tetragonal In3Pd2Y4La8 (I4/mmm) by r²SCAN → E_f -0.41 eV per atom
cubic elpasolite YNaCs2F6 by r2SCAN+rVV10 → E_f -3.65 eV per atom
trigonal Y2Ca6O9 (P-31m) by r²SCAN → E_f -3.35 eV per atom
tetragonal Au2EuSi2 (I4/mmm) by r²SCAN → E_f -0.58 eV per atom
cubic BeB3 (P-43m), no spin by GGA-PBE → E_f 0.20 eV per atom
rhombohedral Al6Ni3Si (R-3m) by GGA-PBE → E_f -0.46 eV per atom
SnO·2H2O (Cmc21) by r2SCAN+rVV10 → E_f -1.08 eV per atom
tetragonal V4Th2O13 (I4/mmm) by r²SCAN → E_f -3.00 eV per atom
Cs3Ti2Cl9 (P63/mmc) by r2SCAN+rVV10 → E_f -2.25 eV per atom
Sc7Ni6Sb7 (I-4m2) by GGA-PBE → E_f -0.89 eV per atom
monoclinic HgLuSe2Cl (C2/m) by GGA-PBE → E_f -1.25 eV per atom
hexagonal TaNS (P6_3mc) by r2SCAN+rVV10 → E_f -1.14 eV per atom
YPt2Ga (P63/mmc) by GGA-PBE → E_f -1.05 eV per atom
Hf2Ta5Co6 (R-3m) by r²SCAN → E_f -0.17 eV per atom
rhombohedral Au2Ni3Ti (R3m) by r²SCAN → E_f -0.18 eV per atom
trigonal Mo7V3Al2O18 (P3) by r2SCAN+U → E_f -2.29 eV per atom
monoclinic WV2Cl7 (Cm) by r2SCAN+U → E_f -1.32 eV per atom
orthorhombic VCl2·H2O (Cmcm) by r2SCAN+rVV10 → E_f -1.40 eV per atom
cubic Sr4LiB3N6 (Im-3m) by r²SCAN → E_f -1.28 eV per atom
hexagonal W2K3Cl9 (P6_3/m) by r²SCAN → E_f -1.56 eV per atom [experimental value: formation enthalpy = -2355 kJ/mol (298 K, combustion and solution calorimetry)]
monoclinic CoCuY2O6 (P2_1/m) by r2SCAN+U → E_f -2.48 eV per atom
tetragonal NiLaSb2 (P4/nmm) by r²SCAN → E_f -0.85 eV per atom
Cs2HfTe6 (R32) by r2SCAN+rVV10 → E_f -0.74 eV per atom
rhombohedral V2LaCaO6 (R32) by r²SCAN → E_f -3.17 eV per atom
trigonal GdLa3O6 (P3m1) by r²SCAN → E_f -3.67 eV per atom
trigonal Al2Ni2Si (P-3m1) by r²SCAN → E_f -0.60 eV per atom
tetragonal PtNiLa2Ge6 (P4mm) by r²SCAN → E_f -0.71 eV per atom
Cs2NiO3 (C2/m) by r²SCAN → E_f -1.17 eV per atom
MgBe3H8 (P-4) by r²SCAN → E_f -0.10 eV per atom
cubic OsInBa2O6 (Fm-3m) by r²SCAN → E_f -2.23 eV per atom
orthorhombic Co2FeCa2Ge5 (Ibam) by r²SCAN → E_f -0.34 eV per atom
tetragonal TaTlF6 (P4_2/mcm) by r²SCAN → E_f -3.20 eV per atom